Simulation summary

With PET-MAD-S 1.6 (machine-learned potential), we obtain for TaSbO5 [Cmcm] a lowest zone-center optical phonon frequency (negative if imaginary) of 51.41 1/cm.